Relaxed structures from a DFT study of InMe3 adsorbed on bare amorphous HfO2

They can include metastable forms and reference structures, such as a clean host or a free molecule. Learned potentials proposed many of the starting structures, and made any amorphous part.

A slab (C3H15Hf28InO59), relaxed in r2SCAN+rVV10 with the first 49 atoms held:
106
Lattice="11.0452 0 0 -0.3012 10.8186 0 0 0 32" pbc="T T F"
H 3.936 6.808 5
O 4.146 7.473 5.655
H 0.503 1.544 6.021
H 2.618 3.776 6.006
O 1.034 0.885 6.479
O 1.971 3.436 6.627
H 6.892 8.544 6.691
O 1.544 9.102 6.869
O 9.528 8.735 7.066
Hf 3.057 7.979 7.209
H 4.377 10.627 7.22
O 2.018 6.307 7.3
O 4.565 9.685 7.311
O 6.901 8.257 7.61
Hf -0.088 9.996 7.559
O 10.165 4.413 7.75
Hf 2.333 1.742 7.914
O 4.261 1.958 7.916
Hf 1.026 4.792 7.981
H 6.879 6.044 7.958
O 9.872 0.572 8.287
O 6.962 5.309 8.578
O 7.571 2.533 8.751
Hf 8.725 8.243 8.782
O 1.72 0.124 8.932
Hf 5.617 9.168 9.042
O 1.548 3.061 9.13
Hf 8.717 4.309 9.109
O 3.958 7.954 9.117
Hf 5.618 2.347 9.356
O 9.403 6.454 9.389
O 10.53 9.066 9.431
O 5.564 0.263 9.567
Hf 8.797 1.012 9.78
O 7.66 9.826 9.836
O 0.983 5.385 9.872
O 5.046 4.194 9.951
O 6.887 7.56 9.973
O 9.74 2.813 10.215
Hf 6.206 5.764 10.69
O 1.466 8.172 10.661
Hf 0.733 10.249 10.7
Hf -0.152 6.857 10.828
Hf 0.517 3.438 10.92
O 7.726 4.499 10.956
O 4.279 2.079 11.061
O 6.846 1.814 11.203
Hf 3.387 7.977 11.179
O 5.192 9.052 11.168
O 9.945 0.193 11.284
O 4.164 6.131 11.327
O 0.996 1.497 11.377
O 2.81 10.185 11.537
Hf 5.137 0.289 11.637
O 10.313 5.053 11.61
Hf 4.006 3.955 11.749
O 9.411 8.094 11.836
Hf 7.388 8.716 11.75
O 2.034 4.113 12.152
O 6.766 6.887 12.416
Hf 7.458 3.112 12.628
O 5.762 4.42 12.641
O 6.683 10.448 12.571
O 0.466 9.939 12.732
O 0.453 6.854 12.949
Hf 10.744 1.046 13.023
O -0.065 3.134 13.18
O 3.078 8.127 13.268
O 8.751 1.66 13.407
O 4.46 0.216 13.516
O 3.81 2.856 13.57
Hf 10.379 5.158 13.6
O 8.389 4.713 13.692
Hf 10.272 8.554 13.801
Hf 2.288 10.103 13.8
O 7.91 8.663 13.95
Hf 1.923 3.285 14.014
O 1.532 1.257 14.125
O 6.309 2.489 14.197
Hf 7.563 6.53 14.206
O 3.435 5.244 14.292
Hf 7.65 10.768 14.269
Hf 2.107 6.767 14.442
O 9.678 10.448 14.434
O 9.562 6.784 14.675
Hf 5.095 4.188 14.763
O 0.938 4.944 14.83
O 1.018 8.638 14.826
Hf 4.946 1.142 15.234
O 6.249 5.731 15.357
O 6.615 0.169 15.674
O 3.086 10.642 15.688
O 4.497 2.882 16.131
H 3.432 8.083 16.39
C 2.738 7.244 16.562
H -0.088 10.607 16.724
H 1.826 7.563 17.085
H 3.267 6.517 17.181
H -0.195 9.075 17.606
In 2.369 9.93 17.55
C 0.237 10.076 17.618
H 5.002 9.743 18.092
H -0.098 10.601 18.512
C 4.162 10.036 18.722
H 4.619 0.241 19.066
H 4.114 9.38 19.59

A slab (C3H15Hf28InO59), relaxed in r2SCAN+rVV10 with the first 49 atoms held:
106
Lattice="11.0452 0 0 -0.3012 10.8186 0 0 0 32" pbc="T T F"
H 3.936 6.808 5
O 4.146 7.473 5.655
H 0.503 1.544 6.021
H 2.618 3.776 6.006
O 1.034 0.885 6.479
O 1.971 3.436 6.627
H 6.892 8.544 6.691
O 1.544 9.102 6.869
O 9.528 8.735 7.066
Hf 3.057 7.979 7.209
H 4.377 10.627 7.22
O 2.018 6.307 7.3
O 4.565 9.685 7.311
O 6.901 8.257 7.61
Hf -0.088 9.996 7.559
O 10.165 4.413 7.75
Hf 2.333 1.742 7.914
O 4.261 1.958 7.916
Hf 1.026 4.792 7.981
H 6.879 6.044 7.958
O 9.872 0.572 8.287
O 6.962 5.309 8.578
O 7.571 2.533 8.751
Hf 8.725 8.243 8.782
O 1.72 0.124 8.932
Hf 5.617 9.168 9.042
O 1.548 3.061 9.13
Hf 8.717 4.309 9.109
O 3.958 7.954 9.117
Hf 5.618 2.347 9.356
O 9.403 6.454 9.389
O 10.53 9.066 9.431
O 5.564 0.263 9.567
Hf 8.797 1.012 9.78
O 7.66 9.826 9.836
O 0.983 5.385 9.872
O 5.046 4.194 9.951
O 6.887 7.56 9.973
O 9.74 2.813 10.215
Hf 6.206 5.764 10.69
O 1.466 8.172 10.661
Hf 0.733 10.249 10.7
Hf -0.152 6.857 10.828
Hf 0.517 3.438 10.92
O 7.726 4.499 10.956
O 4.279 2.079 11.061
O 6.846 1.814 11.203
Hf 3.387 7.977 11.179
O 5.192 9.052 11.168
O 9.945 0.193 11.284
O 4.164 6.131 11.327
O 0.996 1.497 11.378
O 2.81 10.185 11.537
Hf 5.137 0.289 11.637
O 10.313 5.053 11.61
Hf 4.006 3.955 11.749
O 9.411 8.094 11.836
Hf 7.388 8.716 11.75
O 2.034 4.113 12.153
O 6.766 6.887 12.415
Hf 7.458 3.112 12.628
O 5.762 4.42 12.641
O 6.683 10.448 12.571
O 0.466 9.939 12.732
O 0.453 6.854 12.949
Hf 10.744 1.046 13.023
O -0.065 3.134 13.18
O 3.078 8.127 13.268
O 8.751 1.66 13.407
O 4.459 0.216 13.515
O 3.81 2.857 13.57
Hf 10.379 5.158 13.6
O 8.389 4.713 13.692
Hf 10.272 8.554 13.801
Hf 2.288 10.103 13.8
O 7.91 8.663 13.95
Hf 1.923 3.284 14.014
O 1.532 1.256 14.126
O 6.309 2.49 14.197
Hf 7.563 6.53 14.206
O 3.435 5.245 14.291
Hf 7.65 10.768 14.269
Hf 2.106 6.767 14.441
O 9.678 10.448 14.433
O 9.562 6.784 14.675
Hf 5.094 4.189 14.763
O 0.937 4.944 14.829
O 1.018 8.639 14.826
Hf 4.946 1.143 15.233
O 6.249 5.732 15.357
O 6.615 0.17 15.674
O 3.088 10.642 15.688
O 4.497 2.883 16.13
H 3.433 8.075 16.395
C 2.731 7.24 16.563
H -0.074 10.633 16.707
H 1.82 7.566 17.082
H 3.252 6.511 17.186
In 2.369 9.928 17.549
H -0.209 9.114 17.609
C 0.239 10.108 17.609
H 5.007 9.784 18.076
H -0.09 10.649 18.495
C 4.159 9.986 18.73
H 4.584 0.154 19.18
H 4.13 9.241 19.523

A slab (C3H15Hf28InO59), relaxed in r2SCAN+rVV10 with the first 49 atoms held:
106
Lattice="11.0452 0 0 -0.3012 10.8186 0 0 0 32" pbc="T T F"
H 3.936 6.808 5
O 4.146 7.473 5.655
H 0.503 1.544 6.021
H 2.618 3.776 6.006
O 1.034 0.885 6.479
O 1.971 3.436 6.627
H 6.892 8.544 6.691
O 1.544 9.102 6.869
O 9.528 8.735 7.066
Hf 3.057 7.979 7.209
H 4.377 10.627 7.22
O 2.018 6.307 7.3
O 4.565 9.685 7.311
O 6.901 8.257 7.61
Hf -0.088 9.996 7.559
O 10.165 4.413 7.75
Hf 2.333 1.742 7.914
O 4.261 1.958 7.916
Hf 1.026 4.792 7.981
H 6.879 6.044 7.958
O 9.872 0.572 8.287
O 6.962 5.309 8.578
O 7.571 2.533 8.751
Hf 8.725 8.243 8.782
O 1.72 0.124 8.932
Hf 5.617 9.168 9.042
O 1.548 3.061 9.13
Hf 8.717 4.309 9.109
O 3.958 7.954 9.117
Hf 5.618 2.347 9.356
O 9.403 6.454 9.389
O 10.53 9.066 9.431
O 5.564 0.263 9.567
Hf 8.797 1.012 9.78
O 7.66 9.826 9.836
O 0.983 5.385 9.872
O 5.046 4.194 9.951
O 6.887 7.56 9.973
O 9.74 2.813 10.215
Hf 6.206 5.764 10.69
O 1.466 8.172 10.661
Hf 0.733 10.249 10.7
Hf -0.152 6.857 10.828
Hf 0.517 3.438 10.92
O 7.726 4.499 10.956
O 4.279 2.079 11.061
O 6.846 1.814 11.203
Hf 3.387 7.977 11.179
O 5.192 9.052 11.168
O 9.945 0.193 11.284
O 4.164 6.131 11.327
O 0.996 1.497 11.377
O 2.81 10.185 11.537
Hf 5.137 0.289 11.637
O 10.313 5.053 11.61
Hf 4.007 3.955 11.749
O 9.411 8.094 11.836
Hf 7.388 8.716 11.75
O 2.034 4.113 12.152
O 6.766 6.887 12.415
Hf 7.458 3.112 12.628
O 5.762 4.42 12.641
O 6.683 10.448 12.571
O 0.466 9.939 12.732
O 0.453 6.854 12.949
Hf 10.744 1.046 13.023
O -0.065 3.134 13.18
O 3.078 8.127 13.268
O 8.751 1.66 13.407
O 4.46 0.216 13.515
O 3.81 2.856 13.57
Hf 10.379 5.158 13.6
O 8.389 4.713 13.692
Hf 10.272 8.554 13.801
Hf 2.288 10.103 13.8
O 7.91 8.663 13.95
Hf 1.924 3.285 14.014
O 1.532 1.257 14.125
O 6.309 2.49 14.197
Hf 7.563 6.53 14.206
O 3.435 5.245 14.291
Hf 7.65 10.768 14.269
Hf 2.107 6.767 14.441
O 9.678 10.448 14.434
O 9.562 6.784 14.675
Hf 5.095 4.189 14.763
O 0.938 4.944 14.83
O 1.019 8.638 14.826
Hf 4.946 1.143 15.233
O 6.249 5.732 15.357
O 6.615 0.169 15.674
O 3.087 10.642 15.688
O 4.497 2.882 16.13
H 3.433 8.08 16.391
C 2.736 7.242 16.562
H -0.078 10.613 16.722
H 1.825 7.564 17.084
H 3.263 6.515 17.182
H -0.193 9.086 17.612
In 2.375 9.928 17.551
C 0.243 10.085 17.619
H 5.012 9.76 18.08
H -0.089 10.616 18.51
C 4.17 10.02 18.722
H 4.615 0.214 19.103
H 4.133 9.331 19.564

A slab (C3H15Hf28InO59), relaxed in r2SCAN+rVV10 with the first 49 atoms held:
106
Lattice="11.0452 0 0 -0.3012 10.8186 0 0 0 32" pbc="T T F"
H 3.936 6.808 5
O 4.146 7.473 5.655
H 0.503 1.544 6.021
H 2.618 3.776 6.006
O 1.034 0.885 6.479
O 1.971 3.436 6.627
H 6.892 8.544 6.691
O 1.544 9.102 6.869
O 9.528 8.735 7.066
Hf 3.057 7.979 7.209
H 4.377 10.627 7.22
O 2.018 6.307 7.3
O 4.565 9.685 7.311
O 6.901 8.257 7.61
Hf -0.088 9.996 7.559
O 10.165 4.413 7.75
Hf 2.333 1.742 7.914
O 4.261 1.958 7.916
Hf 1.026 4.792 7.981
H 6.879 6.044 7.958
O 9.872 0.572 8.287
O 6.962 5.309 8.578
O 7.571 2.533 8.751
Hf 8.725 8.243 8.782
O 1.72 0.124 8.932
Hf 5.617 9.168 9.042
O 1.548 3.061 9.13
Hf 8.717 4.309 9.109
O 3.958 7.954 9.117
Hf 5.618 2.347 9.356
O 9.403 6.454 9.389
O 10.53 9.066 9.431
O 5.564 0.263 9.567
Hf 8.797 1.012 9.78
O 7.66 9.826 9.836
O 0.983 5.385 9.872
O 5.046 4.194 9.951
O 6.887 7.56 9.973
O 9.74 2.813 10.215
Hf 6.206 5.764 10.69
O 1.466 8.172 10.661
Hf 0.733 10.249 10.7
Hf -0.152 6.857 10.828
Hf 0.517 3.438 10.92
O 7.726 4.499 10.956
O 4.279 2.079 11.061
O 6.846 1.814 11.203
Hf 3.387 7.977 11.179
O 5.192 9.052 11.168
O 9.942 0.194 11.29
O 4.162 6.134 11.336
O 1.004 1.498 11.382
O 2.807 10.175 11.541
Hf 5.14 0.295 11.64
O 10.306 5.053 11.599
Hf 3.983 3.962 11.73
O 9.427 8.089 11.805
Hf 7.394 8.715 11.759
O 2.012 4.16 12.167
O 6.781 6.881 12.431
Hf 7.421 3.115 12.641
O 6.657 10.442 12.595
O 5.73 4.416 12.653
O 0.453 9.931 12.734
Hf 10.743 1.045 13.024
O 0.457 6.84 12.962
O -0.072 3.127 13.171
O 3.028 8.114 13.271
O 8.752 1.676 13.397
O 4.407 0.287 13.501
O 3.76 2.93 13.537
Hf 10.334 5.147 13.583
O 8.366 4.713 13.657
Hf 10.229 8.565 13.779
Hf 2.275 10.113 13.804
O 7.999 8.708 13.888
Hf 1.891 3.287 14.023
O 1.548 1.249 14.136
O 6.264 2.403 14.173
Hf 7.503 6.522 14.263
Hf 7.666 10.8 14.267
O 9.691 10.479 14.446
O 3.439 5.33 14.499
Hf 2.019 6.806 14.459
H 5.441 8.864 14.487
O 9.51 6.777 14.65
Hf 5.058 4.114 14.793
O 0.892 4.938 14.819
H 5.09 7.131 14.803
O 0.978 8.611 14.843
C 5.4 8.078 15.233
Hf 4.952 1.055 15.276
O 6.42 5.405 15.429
O 6.653 0.142 15.712
O 3.183 10.435 15.675
H 6.312 8.031 15.838
O 4.442 2.779 16.124
H 1.413 6.314 16.564
In 3.879 8.663 16.695
C 2.235 6.985 16.877
H 2.868 6.322 17.475
H 1.704 7.663 17.551
C 4.058 9.218 18.762
H 4.912 9.88 18.904
H 3.152 9.742 19.066
H 4.187 8.338 19.391

A slab (C3H15Hf28InO59), relaxed in r2SCAN+rVV10 with the first 49 atoms held:
106
Lattice="11.0452 0 0 -0.3012 10.8186 0 0 0 32" pbc="T T F"
H 3.936 6.808 5
O 4.146 7.473 5.655
H 0.503 1.544 6.021
H 2.618 3.776 6.006
O 1.034 0.885 6.479
O 1.971 3.436 6.627
H 6.892 8.544 6.691
O 1.544 9.102 6.869
O 9.528 8.735 7.066
Hf 3.057 7.979 7.209
H 4.377 10.627 7.22
O 2.018 6.307 7.3
O 4.565 9.685 7.311
O 6.901 8.257 7.61
Hf -0.088 9.996 7.559
O 10.165 4.413 7.75
Hf 2.333 1.742 7.914
O 4.261 1.958 7.916
Hf 1.026 4.792 7.981
H 6.879 6.044 7.958
O 9.872 0.572 8.287
O 6.962 5.309 8.578
O 7.571 2.533 8.751
Hf 8.725 8.243 8.782
O 1.72 0.124 8.932
Hf 5.617 9.168 9.042
O 1.548 3.061 9.13
Hf 8.717 4.309 9.109
O 3.958 7.954 9.117
Hf 5.618 2.347 9.356
O 9.403 6.454 9.389
O 10.53 9.066 9.431
O 5.564 0.263 9.567
Hf 8.797 1.012 9.78
O 7.66 9.826 9.836
O 0.983 5.385 9.872
O 5.046 4.194 9.951
O 6.887 7.56 9.973
O 9.74 2.813 10.215
Hf 6.206 5.764 10.69
O 1.466 8.172 10.661
Hf 0.733 10.249 10.7
Hf -0.152 6.857 10.828
Hf 0.517 3.438 10.92
O 7.726 4.499 10.956
O 4.279 2.079 11.061
O 6.846 1.814 11.203
Hf 3.387 7.977 11.179
O 5.192 9.052 11.168
O 9.953 0.188 11.288
O 4.159 6.136 11.334
O 0.999 1.497 11.381
O 2.827 10.186 11.517
Hf 5.13 0.294 11.627
O 10.311 5.058 11.61
Hf 3.992 3.96 11.736
Hf 7.366 8.722 11.746
O 9.4 8.087 11.811
O 2.018 4.144 12.155
O 6.744 6.893 12.415
Hf 7.439 3.1 12.639
O 5.749 4.42 12.636
O 6.667 10.451 12.572
O 0.472 9.918 12.758
Hf 10.756 1.042 13.033
O 0.459 6.862 12.96
O -0.061 3.138 13.189
O 3.021 8.131 13.285
O 8.761 1.666 13.401
O 4.455 0.298 13.498
O 3.788 2.894 13.531
Hf 10.364 5.159 13.599
O 8.375 4.704 13.691
Hf 10.191 8.558 13.751
Hf 2.336 10.176 13.839
O 7.918 8.668 13.919
Hf 1.923 3.316 14.024
O 1.547 1.27 14.123
O 6.305 2.459 14.201
Hf 7.529 6.502 14.199
Hf 7.638 10.791 14.265
O 3.388 5.224 14.359
O 9.664 10.447 14.443
Hf 2.09 6.777 14.453
O 9.526 6.785 14.644
Hf 5.078 4.117 14.763
O 0.907 4.968 14.845
O 0.9 8.578 14.932
Hf 4.905 1.029 15.321
O 6.215 5.696 15.341
O 3.113 10.551 15.637
O 6.628 0.112 15.692
H 3.993 7.307 15.944
O 4.457 2.822 16.117
C 3.07 7.196 16.541
H -0.077 5.901 17.011
H 3.14 6.227 17.042
In 0.987 8.432 17.109
H 1.324 0.292 17.303
H 3.263 7.959 17.31
H 9.733 7.031 17.598
C 10.787 6.754 17.66
C 1.264 10.342 18.036
H 2.306 10.467 18.322
H -0.037 6.475 18.691
H 0.623 10.439 18.912

A slab (C3H15Hf28InO59), relaxed in r2SCAN+rVV10 with the first 49 atoms held:
106
Lattice="11.0452 0 0 -0.3012 10.8186 0 0 0 32" pbc="T T F"
H 3.936 6.808 5
O 4.146 7.473 5.655
H 0.503 1.544 6.021
H 2.618 3.776 6.006
O 1.034 0.885 6.479
O 1.971 3.436 6.627
H 6.892 8.544 6.691
O 1.544 9.102 6.869
O 9.528 8.735 7.066
Hf 3.057 7.979 7.209
H 4.377 10.627 7.22
O 2.018 6.307 7.3
O 4.565 9.685 7.311
O 6.901 8.257 7.61
Hf -0.088 9.996 7.559
O 10.165 4.413 7.75
Hf 2.333 1.742 7.914
O 4.261 1.958 7.916
Hf 1.026 4.792 7.981
H 6.879 6.044 7.958
O 9.872 0.572 8.287
O 6.962 5.309 8.578
O 7.571 2.533 8.751
Hf 8.725 8.243 8.782
O 1.72 0.124 8.932
Hf 5.617 9.168 9.042
O 1.548 3.061 9.13
Hf 8.717 4.309 9.109
O 3.958 7.954 9.117
Hf 5.618 2.347 9.356
O 9.403 6.454 9.389
O 10.53 9.066 9.431
O 5.564 0.263 9.567
Hf 8.797 1.012 9.78
O 7.66 9.826 9.836
O 0.983 5.385 9.872
O 5.046 4.194 9.951
O 6.887 7.56 9.973
O 9.74 2.813 10.215
Hf 6.206 5.764 10.69
O 1.466 8.172 10.661
Hf 0.733 10.249 10.7
Hf -0.152 6.857 10.828
Hf 0.517 3.438 10.92
O 7.726 4.499 10.956
O 4.279 2.079 11.061
O 6.846 1.814 11.203
Hf 3.387 7.977 11.179
O 5.192 9.052 11.168
O 9.945 0.193 11.284
O 4.164 6.131 11.327
O 0.996 1.497 11.377
O 2.81 10.185 11.537
Hf 5.137 0.289 11.637
O 10.313 5.053 11.61
Hf 4.007 3.955 11.749
O 9.411 8.094 11.836
Hf 7.388 8.716 11.75
O 2.034 4.113 12.152
O 6.766 6.887 12.415
Hf 7.458 3.112 12.628
O 5.762 4.42 12.641
O 6.684 10.448 12.57
O 0.466 9.939 12.732
O 0.453 6.854 12.948
Hf 10.745 1.046 13.023
O -0.065 3.134 13.18
O 3.078 8.127 13.268
O 8.751 1.66 13.407
O 4.46 0.216 13.515
O 3.81 2.856 13.57
Hf 10.38 5.158 13.6
O 8.39 4.713 13.692
Hf 10.272 8.554 13.801
Hf 2.288 10.103 13.8
O 7.91 8.663 13.95
Hf 1.924 3.285 14.014
O 1.532 1.257 14.125
O 6.31 2.49 14.197
Hf 7.563 6.53 14.206
O 3.435 5.245 14.291
Hf 7.65 10.768 14.269
Hf 2.107 6.767 14.441
O 9.678 10.448 14.434
O 9.562 6.784 14.675
Hf 5.095 4.189 14.763
O 0.938 4.944 14.83
O 1.019 8.638 14.826
Hf 4.947 1.143 15.233
O 6.249 5.732 15.357
O 6.615 0.169 15.674
O 3.088 10.643 15.688
O 4.498 2.882 16.13
H 3.435 8.08 16.389
C 2.738 7.242 16.561
H -0.073 10.608 16.722
H 1.828 7.564 17.084
H 3.266 6.515 17.181
H -0.189 9.088 17.624
In 2.381 9.928 17.552
C 0.249 10.086 17.622
H 5.016 9.732 18.076
H -0.081 10.625 18.51
C 4.181 10.019 18.715
H 4.642 0.22 19.07
H 4.137 9.352 19.574

The free adsorbate (C3H9In), relaxed in r2SCAN+rVV10:
13
C3H9In
In 0.005 -0.003 -0.003
C 1.395 -0.005 -1.668
H 2.423 -0.047 -1.309
H 1.283 0.923 -2.234
H 1.219 -0.842 -2.343
C -1.737 -1.296 -0.034
H -1.444 -2.299 0.283
H -2.148 -1.375 -1.041
H -2.514 -0.941 0.643
C 0.347 1.297 1.699
H 0.218 0.746 2.632
H 1.342 1.737 1.682
H -0.388 2.105 1.693
